Computed values

We ran a collision-limit estimate on PBE0-D3(BJ) on the gas-phase reaction B(NMe2)(OiPr)2 → B(NMe2)(OiPr) + OiPr (remark: not checked against measurements) and found that its common logarithm of an upper bound on the high-pressure-limit rate constant in s⁻¹ at 200 °C is -35.3, its common logarithm of an upper bound on the high-pressure-limit rate constant in s⁻¹ at 300 °C is -25.4 and its common logarithm of an upper bound on the high-pressure-limit rate constant in s⁻¹ at 400 °C is -18.4. When diffusion of the Si vacancy along the Σ5 (310)[001] symmetric tilt grain boundary in fluorite CoSi2 is calculated with r²SCAN (remark: not checked against measurements), the point-defect segregation energy from bulk CoSi2 (negative if exothermic) is -1.81 eV. We ran PBEsol ΔSCF on r2SCAN+rVV10 geometries on an O atom (in C8H11O2Si; bonded to C and Si; accepting an H bond from O; one of 2 alike) of the adsorbed product of the step O-H* + SiPh(OMe)3 → O-SiPh(OMe)2* + MeOH on hydroxylated α-Al2O3 (0001) facet with bridge-bonded OH at a surface concentration of 15.3/nm² (adsorbed at an areal density of 0.73/nm²) (remark: not checked against measurements; the product may have lower forms) and found that its core-level O 1s binding-energy shift (relative to O bonded to C and Si in gaseous SiPh(OMe)3) is -0.92 eV. When the product-side complex on the gas-phase pathway from Si(OCH3)3(CH2CH2CH3) + SiF(OSiH3)3 to SiF(OCH3)2(CH2CH2CH3) + Si(OCH3)(OSiH3)3 (singlet; second reactant: a molecular model of a fluoride; surface modeled: silica) is calculated with r2SCAN-D4//ωB97X-D3(BJ) (remark: not checked against measurements), the enthalpy at 298 K with respect to the infinitely separated reactants is -37.9 kJ mol⁻¹. We ran rev-vdW-DF2 on substitutional B at a site 4.5 Å below the Ti(0001) surface (remark: this method missed its lab check on pure metals; magnetic, but relaxed without spin) and found that its energy change on replacing one titanium atom with boron drawn from gaseous BH3 less 3/2 H2, the removed atom going to solid titanium is -0.74 eV. We ran transition-state theory on PBE0-D3(BJ) on the gas-phase reaction SiH(NMe2)3 + HF → SiF(NMe2)3 + H2 (remark: not checked against measurements; the barrier from the reactants' complex may be much higher) and found that its log10 of the pseudo-first-order rate constant in s⁻¹ at 100 Pa of co-reactant and 200 °C is -9.0, its log10 of the pseudo-first-order rate constant in s⁻¹ at 100 Pa of co-reactant and 300 °C is -7.0 and its log10 of the pseudo-first-order rate constant in s⁻¹ at 100 Pa of co-reactant and 400 °C is -5.5. When monoclinic (P21/c) HfO2 with Lu on 18.8% of the cation sites and compensating vacancies on 4.69% of the O sites (stress-free, one quasi-random Hf26Lu6O61 cell) is calculated with HSE (remark: not checked against measurements), the tr(ε_∞)/3 is 4.09. When the reaction Si-H* + MoO2Cl2 → Si-(MoO2Cl2·H)* on H-terminated 4H-SiC(0001) (one H per surface Si atom) (supercell area of 0.98 nm²) is calculated with optB88-vdW//r2SCAN+rVV10 (remark: r2SCAN+rVV10 missed its lab check on barriers; on the hexagonally stacked one of this polytype's two terraces), the barrier height measured from the adsorbed state is 1.16 eV and the ΔE‡ relative to the separated reactants is 0.77 eV.